Formula & Space group & System & Method & Result \\
\hline
Sc6Zr2HC6O & Fm-3m & spin-orbit: if heavy & DFT (r2SCAN) & r2SCAN logarithmically averaged phonon energy ħω_log, with the spin-orbit coupling correction if any 46.0 meV; λ$_{ep}$⟨(ħω)²⟩ in r²SCAN, including any correction for spin–orbit coupling 601 meV² \\
rhombohedral LiPdH$_3$ & R-3c & spin-orbit: if heavy & DFT (r2SCAN) & r2SCAN logarithmically averaged phonon energy ħω_log, with the spin-orbit coupling correction if any 54.9 meV; clean-limit London penetration depth (r2SCAN, with any spin-orbit correction) 36 nm; ξ$_0$ (clean limit, r2SCAN + any SOC correction) 242 nm; r2SCAN Fermi-surface spread of the superconducting gap Δ$_k$, including any spin-orbit correction 52 %; λ$_{ep}$⟨(ħω)²⟩ in r²SCAN, including any correction for spin–orbit coupling 5259 meV² \\
cubic Zr$_3$Zn & Pm-3n & spin-orbit: if heavy & DFT (r2SCAN) & r2SCAN logarithmically averaged phonon energy ħω_log, with the spin-orbit coupling correction if any 14.5 meV; clean-limit London penetration depth (r2SCAN, with any spin-orbit correction) 68 nm; ξ$_0$ (clean limit, r2SCAN + any SOC correction) 67 nm; r2SCAN Fermi-surface spread of the superconducting gap Δ$_k$, including any spin-orbit correction 55 %; λ$_{ep}$⟨(ħω)²⟩ in r²SCAN, including any correction for spin–orbit coupling 169 meV² \\
cubic Zr$_3$Al & Pm-3n & spin-orbit: if heavy & DFT (r2SCAN) & r2SCAN logarithmically averaged phonon energy ħω_log, with the spin-orbit coupling correction if any 14.5 meV; clean-limit London penetration depth (r2SCAN, with any spin-orbit correction) 70 nm; ξ$_0$ (clean limit, r2SCAN + any SOC correction) 45 nm; r2SCAN Fermi-surface spread of the superconducting gap Δ$_k$, including any spin-orbit correction 67 %; λ$_{ep}$⟨(ħω)²⟩ in r²SCAN, including any correction for spin–orbit coupling 205 meV² \\
cubic MgPdAs & F-43m & spin-orbit: if heavy & DFT (r2SCAN) & r2SCAN logarithmically averaged phonon energy ħω_log, with the spin-orbit coupling correction if any 10.5 meV; clean-limit London penetration depth (r2SCAN, with any spin-orbit correction) 43 nm; ξ$_0$ (clean limit, r2SCAN + any SOC correction) 193 nm; r2SCAN Fermi-surface spread of the superconducting gap Δ$_k$, including any spin-orbit correction 15 %; λ$_{ep}$⟨(ħω)²⟩ in r²SCAN, including any correction for spin–orbit coupling 140 meV² \\
ScMoC2 & P63/mmc & spin-orbit: if heavy & DFT (r2SCAN) & r2SCAN logarithmically averaged phonon energy ħω_log, with the spin-orbit coupling correction if any 21.9 meV; clean-limit London penetration depth (r2SCAN, with any spin-orbit correction) 86 nm; ξ$_0$ (clean limit, r2SCAN + any SOC correction) 2 nm; r2SCAN Fermi-surface spread of the superconducting gap Δ$_k$, including any spin-orbit correction 24 %; λ$_{ep}$⟨(ħω)²⟩ in r²SCAN, including any correction for spin–orbit coupling 3081 meV² \\
NbMoSi & Fmmm & spin-orbit: if heavy & DFT (r2SCAN) & r2SCAN logarithmically averaged phonon energy ħω_log, with the spin-orbit coupling correction if any 19.1 meV; clean-limit London penetration depth (r2SCAN, with any spin-orbit correction) 63 nm; ξ$_0$ (clean limit, r2SCAN + any SOC correction) 41 nm; r2SCAN Fermi-surface spread of the superconducting gap Δ$_k$, including any spin-orbit correction 48 %; λ$_{ep}$⟨(ħω)²⟩ in r²SCAN, including any correction for spin–orbit coupling 370 meV² \\
ZrNbC2 & P-3m1 & spin-orbit: if heavy & DFT (r2SCAN) & r2SCAN logarithmically averaged phonon energy ħω_log, with the spin-orbit coupling correction if any 23.4 meV; clean-limit London penetration depth (r2SCAN, with any spin-orbit correction) 65 nm; ξ$_0$ (clean limit, r2SCAN + any SOC correction) 47 nm; r2SCAN Fermi-surface spread of the superconducting gap Δ$_k$, including any spin-orbit correction 68 %; λ$_{ep}$⟨(ħω)²⟩ in r²SCAN, including any correction for spin–orbit coupling 1059 meV² \\
Sc4Mo5C9 & P-6m2 & spin-orbit: if heavy & DFT (r2SCAN) & r2SCAN logarithmically averaged phonon energy ħω_log, with the spin-orbit coupling correction if any 24.5 meV; clean-limit London penetration depth (r2SCAN, with any spin-orbit correction) 85 nm; ξ$_0$ (clean limit, r2SCAN + any SOC correction) 3 nm; r2SCAN Fermi-surface spread of the superconducting gap Δ$_k$, including any spin-orbit correction 59 %; λ$_{ep}$⟨(ħω)²⟩ in r²SCAN, including any correction for spin–orbit coupling 2474 meV² \\
ScNb2C2N & I4/mmm & spin-orbit: if heavy & DFT (r2SCAN) & r2SCAN logarithmically averaged phonon energy ħω_log, with the spin-orbit coupling correction if any 28.8 meV; clean-limit London penetration depth (r2SCAN, with any spin-orbit correction) 48 nm; ξ$_0$ (clean limit, r2SCAN + any SOC correction) 75 nm; r2SCAN Fermi-surface spread of the superconducting gap Δ$_k$, including any spin-orbit correction 38 %; λ$_{ep}$⟨(ħω)²⟩ in r²SCAN, including any correction for spin–orbit coupling 1140 meV² \\
cubic TiNb$_6$MoC$_8$ & Fm-3m & spin-orbit: if heavy & DFT (r2SCAN) & r2SCAN logarithmically averaged phonon energy ħω_log, with the spin-orbit coupling correction if any 25.0 meV; clean-limit London penetration depth (r2SCAN, with any spin-orbit correction) 55 nm; ξ$_0$ (clean limit, r2SCAN + any SOC correction) 35 nm; r2SCAN Fermi-surface spread of the superconducting gap Δ$_k$, including any spin-orbit correction 36 %; λ$_{ep}$⟨(ħω)²⟩ in r²SCAN, including any correction for spin–orbit coupling 1216 meV² \\
rock-salt NbC & Fm-3m & spin-orbit: if heavy & DFT (r2SCAN) & r2SCAN logarithmically averaged phonon energy ħω_log, with the spin-orbit coupling correction if any 24.8 meV; clean-limit London penetration depth (r2SCAN, with any spin-orbit correction) 36 nm; ξ$_0$ (clean limit, r2SCAN + any SOC correction) 33 nm; r2SCAN Fermi-surface spread of the superconducting gap Δ$_k$, including any spin-orbit correction 28 %; λ$_{ep}$⟨(ħω)²⟩ in r²SCAN, including any correction for spin–orbit coupling 1353 meV² \\